Computed values

r2SCAN meta-GGA predicts that SrIr2Pt2Si4 (P42mc) has an energy of formation of -0.7 eV/atom.